DFT-r2SCAN gives lanthanum indate (space group P2_1/m) a square root of the per-axis mean-square displacement (MSD) of La at 0 K of 0.033 Å, a square root of the per-axis mean-square displacement (MSD) of In at 0 K of 0.034 Å and a square root of the per-axis mean-square displacement (MSD) of O at 0 K of 0.059 Å.
r2SCAN+rVV10 gives Sn2Sb2Se5 (space group P-3m1) a square root of the per-axis mean-square displacement (MSD) of Sn at 0 K of 0.045 Å, a square root of the per-axis mean-square displacement (MSD) of Sb at 0 K of 0.046 Å and a square root of the per-axis mean-square displacement (MSD) of Se at 0 K of 0.047 Å.
DFT-r2SCAN gives CaIn2O4 (space group Cmcm) a square root of the per-axis mean-square displacement (MSD) of Ca at 0 K of 0.048 Å, a square root of the per-axis mean-square displacement (MSD) of In at 0 K of 0.032 Å and a square root of the per-axis mean-square displacement (MSD) of O at 0 K of 0.056 Å.
r2SCAN+rVV10 predicts that Ag1 In1 S1 Te1 (space group Cc) has a square root of the per-axis mean-square displacement (MSD) of Ag at 0 K of 0.056 Å, a square root of the per-axis mean-square displacement (MSD) of In at 0 K of 0.044 Å, a square root of the per-axis mean-square displacement (MSD) of Te at 0 K of 0.043 Å and a square root of the per-axis mean-square displacement (MSD) of S at 0 K of 0.055 Å.
DFT-r2SCAN predicts that O6 Sb1 Sc1 Zn2 (space group R3) has a square root of the per-axis mean-square displacement (MSD) of Zn at 0 K of 0.044 Å, a square root of the per-axis mean-square displacement (MSD) of Sc at 0 K of 0.040 Å, a square root of the per-axis mean-square displacement (MSD) of Sb at 0 K of 0.028 Å and a square root of the per-axis mean-square displacement (MSD) of O at 0 K of 0.055 Å.
r2SCAN+rVV10 gives Bi2 Ca1 Cs2 Eu1 (space group P-4m2) a square root of the per-axis mean-square displacement (MSD) of Cs at 0 K of 0.056 Å, a square root of the per-axis mean-square displacement (MSD) of Ca at 0 K of 0.057 Å, a square root of the per-axis mean-square displacement (MSD) of Eu at 0 K of 0.042 Å and a square root of the per-axis mean-square displacement (MSD) of Bi at 0 K of 0.040 Å.
DFT-r2SCAN gives B1 Sc3 Tl1 (space group Pm-3m) a square root of the per-axis mean-square displacement (MSD) of Sc at 0 K of 0.051 Å, a square root of the per-axis mean-square displacement (MSD) of Tl at 0 K of 0.037 Å and a square root of the per-axis mean-square displacement (MSD) of B at 0 K of 0.060 Å.
DFT-r2SCAN predicts that La1 P2 Rh2 (space group P4/nmm) has a square root of the per-axis mean-square displacement (MSD) of La at 0 K of 0.033 Å, a square root of the per-axis mean-square displacement (MSD) of Rh at 0 K of 0.036 Å and a square root of the per-axis mean-square displacement (MSD) of P at 0 K of 0.047 Å.
r2SCAN+rVV10 predicts that K2PtCl6-type rubidium hexachlorotitanate has a square root of the per-axis mean-square displacement (MSD) of Rb at 0 K of 0.058 Å, a square root of the per-axis mean-square displacement (MSD) of Ti at 0 K of 0.050 Å and a square root of the per-axis mean-square displacement (MSD) of Cl at 0 K of 0.064 Å.
DFT-r2SCAN predicts that half-Heusler TaRhSn has a square root of the per-axis mean-square displacement (MSD) of Ta at 0 K of 0.028 Å, a square root of the per-axis mean-square displacement (MSD) of Rh at 0 K of 0.032 Å and a square root of the per-axis mean-square displacement (MSD) of Sn at 0 K of 0.032 Å.
DFT-r2SCAN gives F6 Ga1 Li1 Pd1 (space group P-31c) a square root of the per-axis mean-square displacement (MSD) of Li at 0 K of 0.086 Å, a square root of the per-axis mean-square displacement (MSD) of Pd at 0 K of 0.035 Å, a square root of the per-axis mean-square displacement (MSD) of Ga at 0 K of 0.038 Å and a square root of the per-axis mean-square displacement (MSD) of F at 0 K of 0.061 Å.
r2SCAN+rVV10 gives Lu1 Rb2 S4 Sc1 (space group P-3m1) a square root of the per-axis mean-square displacement (MSD) of Rb at 0 K of 0.049 Å, a square root of the per-axis mean-square displacement (MSD) of Lu at 0 K of 0.033 Å, a square root of the per-axis mean-square displacement (MSD) of Sc at 0 K of 0.048 Å and a square root of the per-axis mean-square displacement (MSD) of S at 0 K of 0.051 Å.
r2SCAN+rVV10 predicts that Bi1 Ca4 O1 Sb1 (space group I4mm) has a square root of the per-axis mean-square displacement (MSD) of Ca at 0 K of 0.053 Å, a square root of the per-axis mean-square displacement (MSD) of Bi at 0 K of 0.034 Å, a square root of the per-axis mean-square displacement (MSD) of Sb at 0 K of 0.039 Å and a square root of the per-axis mean-square displacement (MSD) of O at 0 K of 0.066 Å.
DFT-r2SCAN predicts that Mg1 Na2 O8 P2 Sr1 (space group C2/c) has a square root of the per-axis mean-square displacement (MSD) of Na at 0 K of 0.067 Å, a square root of the per-axis mean-square displacement (MSD) of Sr at 0 K of 0.043 Å, a square root of the per-axis mean-square displacement (MSD) of Mg at 0 K of 0.049 Å, a square root of the per-axis mean-square displacement (MSD) of P at 0 K of 0.040 Å and a square root of the per-axis mean-square displacement (MSD) of O at 0 K of 0.061 Å.
r2SCAN+U predicts that Cs2 F6 Fe1 Na1 (space group Fm-3m) has a square root of the per-axis mean-square displacement (MSD) of Cs at 0 K of 0.042 Å, a square root of the per-axis mean-square displacement (MSD) of Na at 0 K of 0.070 Å, a square root of the per-axis mean-square displacement (MSD) of Fe at 0 K of 0.042 Å and a square root of the per-axis mean-square displacement (MSD) of F at 0 K of 0.067 Å.
DFT-r2SCAN predicts that Cu7 O12 Y1 (space group Im-3) has a square root of the per-axis mean-square displacement (MSD) of Y at 0 K of 0.038 Å, a square root of the per-axis mean-square displacement (MSD) of Cu at 0 K of 0.035 Å and a square root of the per-axis mean-square displacement (MSD) of O at 0 K of 0.053 Å.
DFT-r2SCAN predicts that Ge1 In2 S4 (space group Pnma) has a square root of the per-axis mean-square displacement (MSD) of In at 0 K of 0.042 Å, a square root of the per-axis mean-square displacement (MSD) of Ge at 0 K of 0.049 Å and a square root of the per-axis mean-square displacement (MSD) of S at 0 K of 0.053 Å.
DFT-r2SCAN predicts that La1 Pd3 S4 (space group Pm-3n) has a square root of the per-axis mean-square displacement (MSD) of La at 0 K of 0.036 Å, a square root of the per-axis mean-square displacement (MSD) of Pd at 0 K of 0.040 Å and a square root of the per-axis mean-square displacement (MSD) of S at 0 K of 0.048 Å.
DFT-r2SCAN predicts that Na2Pd3O4 (space group Immm) has a square root of the per-axis mean-square displacement (MSD) of Na at 0 K of 0.061 Å, a square root of the per-axis mean-square displacement (MSD) of Pd at 0 K of 0.033 Å and a square root of the per-axis mean-square displacement (MSD) of O at 0 K of 0.053 Å.
DFT-r2SCAN gives Ge2 Rh2 Y1 (space group I4/mmm) a square root of the per-axis mean-square displacement (MSD) of Y at 0 K of 0.041 Å, a square root of the per-axis mean-square displacement (MSD) of Rh at 0 K of 0.034 Å and a square root of the per-axis mean-square displacement (MSD) of Ge at 0 K of 0.038 Å.
DFT-r2SCAN predicts that SrSeO4 (space group P21/c) has a square root of the per-axis mean-square displacement (MSD) of Sr at 0 K of 0.042 Å, a square root of the per-axis mean-square displacement (MSD) of Se at 0 K of 0.037 Å and a square root of the per-axis mean-square displacement (MSD) of O at 0 K of 0.066 Å.
DFT-r2SCAN predicts that Cu3 S3 Te1 V1 (space group R3m) has a square root of the per-axis mean-square displacement (MSD) of Cu at 0 K of 0.049 Å, a square root of the per-axis mean-square displacement (MSD) of V at 0 K of 0.039 Å, a square root of the per-axis mean-square displacement (MSD) of Te at 0 K of 0.038 Å and a square root of the per-axis mean-square displacement (MSD) of S at 0 K of 0.049 Å.
DFT-r2SCAN predicts that La3 O12 Sc4 Y1 (space group Pm) has a square root of the per-axis mean-square displacement (MSD) of La at 0 K of 0.034 Å, a square root of the per-axis mean-square displacement (MSD) of Y at 0 K of 0.038 Å, a square root of the per-axis mean-square displacement (MSD) of Sc at 0 K of 0.039 Å and a square root of the per-axis mean-square displacement (MSD) of O at 0 K of 0.058 Å.
DFT-r2SCAN gives Al1 Cr4 Se8 (space group F-43m) a square root of the per-axis mean-square displacement (MSD) of Al at 0 K of 0.052 Å, a square root of the per-axis mean-square displacement (MSD) of Cr at 0 K of 0.047 Å and a square root of the per-axis mean-square displacement (MSD) of Se at 0 K of 0.043 Å.